Computed values

crystal	space group	system	theory	remark	result
BaTiO3	P4mm	tetragonal perovskite structure, in shear on (010) along [101], other stresses relaxed	DFT-PBEsol	not checked against measurements; in r2SCAN the structure is unstable, or nearly so, even before it's strained; the structure may change to another form before the highest stress; the functionals may not fail in the same way; earlier instabilities weren't tested	engineering shear strain at peak shear stress 15.8 %
pristine Al(111)	-	band of the C-H stretch of CH bonded to Al and two C (mixed with the C-H stretch of CH bonded to two C; one mode per cell) at the reacting site after the step RuCp2 → Ru(C5H5)* + C5H5*, cell area 1.1 nm²	rev-vdW-DF2	the product may have lower forms	avg. bond length (stretching bonds) 1.094 angstrom